{"compound": "strontium copper tellurate", "space_group": "I4/m", "method": "SevenNet-0 (machine-learned potential)", "shear modulus (VRH average) [GPa]": 28.18, "isotropic Young's modulus in the Voigt–Reuss–Hill (VRH) scheme [GPa]": 77.81, "second-order elastic constant C11 [GPa]": 191.5, "second-order elastic constant C12 [GPa]": 76.46, "second-order elastic constant C13 [GPa]": 83.56, "second-order elastic constant C33 [GPa]": 125.4}
{"compound": "ordered Ge0.25Si0.75", "space_group": "P3m1", "system": "-1.2% biaxial strain in the (0001) plane", "method": "GFN1-xTB (tight binding)", "volume per atom [Å³/atom]": 22.1}